First-principles data

stannite Cu2CdSiTe4 (I-42m), +3% biaxial strain in the (110) plane, other dimensions held by GW (G0W0 from HSE06) -> calculated band gap 0.95 eV
Ba2IrCu (R3m, no. 160) by r²SCAN (remark: doubtful) -> ⟨vF⟩ 2.716 10⁵ m/s
InAl4N2Sb3 (R3m) by HSE06 (remark: doubtful) -> mean density of states in a window of roughly ±0.2 eV centred on EF 0.136 states/eV per atom
Hf2WAl3 (R-3m, no. 166) by HSE06 -> lowest optical phonon frequency at Γ (imaginary shown as negative) 106.3 cm^-1